compound, space group, case, functional, strain-induced change in total energy [meV per atom], mean in-plane normal stress in the tension-positive convention [GPa]
Mg2TiO4, P4122, -4.5% (001) biaxial strain, rigid-ion Morse (force field), 29.66, -10.22